Compound & Case & Theory & Remark & Result \\
\hline
Ne + Cs system (two neutral atoms in free space) & positive sign corresponds to δ+ on Cs, lowest electronic state obtained & scalar-relativistic r2SCAN & - & μ(R = 0.2 Å) 3.34 D; μ(R = 0.25 Å) 1.92 D; μ(R = 0.3 Å) 2.16 D; μ(R = 0.4 Å) -1.40 D; μ(R = 0.45 Å) -0.94 D; μ(R = 0.5 Å) -0.08 D \\
an isolated pair of neutral Sc and Ru atoms & lowest electronic state found, positive if the Ru end is positive & scalar-relativistic r2SCAN & - & μ(R = 0.25 Å) 1.95 D; μ(R = 0.3 Å) 1.20 D; μ(R = 0.35 Å) -0.92 D; μ(R = 0.4 Å) -1.78 D; μ(R = 0.45 Å) -4.10 D; μ(R = 0.5 Å) -4.82 D \\
gaseous MoO & name: molybdenum monoxide & ωB97M-V without VV10//ωB97X-D3(BJ) & - & magnitude of the dipole moment 3.40 D \\
gaseous MoF5(OiPr) & - & PBE0-D3(BJ) & - & magnitude of the dipole moment 5.60 D; highest occupied molecular orbital (HOMO) energy -10.07 eV; calculated HOMO-LUMO energy gap 5.59 eV; zero-point vibrational energy 290.7 kJ mol⁻¹; standard molar entropy at 298 K 467 J/(mol K); harmonic wavenumber of the strongest infrared band 711 cm-1 \\
gaseous Al(C5Me5)Me2 & name: dimethyl(pentamethylcyclopentadienyl)aluminium & ωB97M-V without VV10//ωB97X-D3(BJ) & - & magnitude of the dipole moment 1.89 D \\
gaseous Sc(MeCp)2(SiH3) & - & ωB97X-D3(BJ) & - & permanent electric dipole moment (μ) 3.85 D \\
gaseous TeHMe & - & PBE0-D3(BJ) & - & magnitude of the dipole moment 1.20 D; highest occupied molecular orbital (HOMO) energy -6.10 eV; calculated HOMO-LUMO energy gap 5.28 eV; zero-point vibrational energy 112.7 kJ mol⁻¹; standard molar entropy at 298 K 279 J/(mol K); harmonic wavenumber of the strongest infrared band 2151 cm-1 \\
an isolated pair of neutral Mn and Ru atoms & lowest electronic state found, positive if the Ru end is positive & scalar-relativistic r2SCAN & - & μ(R = 0.6 Å) -0.55 D; μ(R = 0.7 Å) -0.60 D; μ(R = 0.8 Å) -0.48 D; μ(R = 0.9 Å) -0.86 D; μ(R = 1 Å) -0.86 D; μ(R = 1.1 Å) -0.56 D \\
gaseous SiMe3(dmae) & dmae: 2-dimethylaminoethoxo & PBE0-D3(BJ) & - & magnitude of the dipole moment 1.62 D; highest occupied molecular orbital (HOMO) energy -6.37 eV; calculated HOMO-LUMO energy gap 6.13 eV; zero-point vibrational energy 671.2 kJ mol⁻¹; standard molar entropy at 298 K 497 J/(mol K); harmonic wavenumber of the strongest infrared band 858 cm-1 \\
gaseous WO(OtBu)4 & - & PBE0-D3(BJ) & - & magnitude of the dipole moment 0.88 D; highest occupied molecular orbital (HOMO) energy -7.41 eV; calculated HOMO-LUMO energy gap 5.65 eV; zero-point vibrational energy 1331.4 kJ mol⁻¹; standard molar entropy at 298 K 769 J/(mol K); harmonic wavenumber of the strongest infrared band 989 cm-1 \\
gaseous InMe2(CH2tBu) & - & PBE0-D3(BJ) & - & magnitude of the dipole moment 0.23 D; highest occupied molecular orbital (HOMO) energy -6.67 eV; calculated HOMO-LUMO energy gap 5.82 eV; zero-point vibrational energy 574.4 kJ mol⁻¹; standard molar entropy at 298 K 488 J/(mol K); harmonic wavenumber of the strongest infrared band 3111 cm-1 \\
gaseous Ni(OAc)2 & - & PBE0-D3(BJ) & a ground state's spin is unsure & magnitude of the dipole moment 0.03 D; highest occupied molecular orbital (HOMO) energy -7.87 eV; calculated HOMO-LUMO energy gap 5.52 eV; zero-point vibrational energy 270.4 kJ mol⁻¹; standard molar entropy at 298 K 440 J/(mol K); harmonic wavenumber of the strongest infrared band 1527 cm-1 \\